{"formula": "ScCu₂", "sg": "I4/mmm, No. 139", "xc": "DFT (PBEsol)", "remark": "without LO-TO splitting", "ω_max(Γ) [cm-1]": 266}
{"formula": "Mn₂Ir₃Ni₃", "sg": "P4mm, No. 99", "xc": "DFT (PBEsol)", "density of electronic states g(E) within roughly 0.2 eV on either side of the Fermi level [states/eV per atom]": 0.873, "spin polarization around the Fermi energy [%]": 18.42, "largest atomic spin magnetic moment [μ_B]": 2.729}
{"formula": "WMoS4", "case": "sheet", "xc": "AM05", "theoretical lowest direct band-gap energy E_dir [eV]": 1.822}
{"formula": "Ca2TiRuO6", "sg": "Pmm2", "xc": "DFT (PBEsol)", "average volume per atom [Å^3/atom]": 11.5}